Calculated properties

r2SCAN meta-GGA gives an O vacancy with 2 N in place of 2 O beside it near the interface of amorphous Al2O3 on amorphous In3GaZn2O8 (0.4 Å into the amorphous Al2O3 from interface 1) (remark: one site in one model; one charge is only metastable; the glass itself may hold the carrier; a broken-symmetry spin state; the same calculation in HSE06 missed its lab check) a (+2/+1) charge transition level above the VBM of amorphous In3GaZn2O8 of 0.08 eV.

r2SCAN-D4/SMD//B3LYP-D4 gives the aqueous cleavage of the Ga-O bond of Ga(OH)2(H2O)-OGa(OH)2(H2O) (a cluster model of Ga2O3) by H2SO4 (3 further explicit waters, etchant at 1 mol/L, its parts already together, a path on which the metal first binds the new group) (remark: this method missed its lab check; the metal has fewer neighbors than in many solids, so may react far more easily than its film; the metal may hold too few waters; ωB97M-V's barriers on metals are below measured ones; forms with a further bridge, which can be much lower, were left out) a maximum Gibbs energy rise from the reactants or any minimum to a later transition state at 25 °C of 57.6 kJ mol⁻¹ and a log10 k (Eyring, per bond, k in s⁻¹, 25 °C, 1 M preassociated etchant) of 2.7.

HSE06 on r2SCAN geometries gives an O atom (bonded to 2 In and 1 Zn; 3.01 Å from the defect) at an O vacancy (charge 0; the missing O was bonded to 2 In and 1 Zn; nearest metals In at 1.7 Å, Zn at 2.0 Å, In at 2.2 Å, In at 3.1 Å and Zn at 3.8 Å) in amorphous In-Zn-O with In:Zn = 1:1 (remark: such values missed their lab check; a learned potential made the glass; the sign means little, as η is near 1) a nuclear quadrupole coupling constant C_Q of ¹⁷O of -4.74 MHz.

ωB97M-V/SMD//B3LYP-D4 with no outer waters predicts that aqueous [CdF2(H2O)4] (distorted octahedral, singlet) has a net atomic charge of cadmium from intrinsic atomic orbitals of 1.60 e, an average F ligand charge (IAO) of -0.87 e, a mean q_IAO per H₂O ligand of 0.03 e and a maximum hydrogen IAO charge of 0.430 e.

rev-vdW-DF2 gives Pd grown pseudomorphically on Ta(100) (remark: the same calculation in r2SCAN+rVV10 missed its lab check on wetting) a layer 1 addition energy per atom, relative to the equilibrium bulk metal (negative: wets) of -1.39 eV, an energy per atom to add ML 2, referenced to strain-free bulk metal of -0.26 eV, an energy per atom to add ML 3, referenced to strain-free bulk metal of 0.18 eV, a change in surface energy on adding the first monolayer, relative to the bulk metal of -2.05 J m-2, an average energy per atom to desorb the whole first monolayer as free atoms of 5.42 eV and an energy cost per atom of placing the first monolayer in the second layer, with the substrate's top layer above it of 1.66 eV.

a mean-field microkinetic model on rev-vdW-DF2 (worse than guessing on published processes) gives thermal ALD of Rh on Rh(111) from RhF6, then chd (doses: 10 Pa for 2 s then 100 Pa for 10 s, with 5 s purges, chd: 1,3-cyclohexadiene) (remark: this model missed its lab check; saturation is unsure, as dense layers rebuild the surface; no growth of Rh, with solid RhF3 favoured; that may be false, as this functional puts deposition too far uphill; the outcome rests on a by-product's vapour pressure, which is very unsure) a net Rh gain per ALD cycle at a substrate temperature of 100 °C of 0.00 atoms/nm².

RPBE//r2SCAN+rVV10 predicts that the reaction NH3(g) → NH2* + H* (dissociative adsorption) at two neighbouring atoms of a step's edge (bare Si and bare Si) on stepped 4H-SiC(000-1) surface with bilayer steps, H-terminated except at the reaction site (2.62 nm² cell) (remark: not checked against measurements; a structure isn't fully relaxed; its electronic state is in doubt) has an E_ads of the unreacted molecule (negative = bound) of -0.62 eV and a reaction energy from separated reactants to product of -2.78 eV.

BEEF-vdW on rev-vdW-DF2 geometries gives an ordered monolayer of the alkyne C10H18 (R-C≡CH → RCC* + ½ H2, R = octyl) on bare (100)-oriented TiN surface (remark: this kind of calculation missed its lab check) a molecular areal density of lowest energy per molecule (candidates 3.2, 3.74 and 4.48) of 4.48 molecules/nm².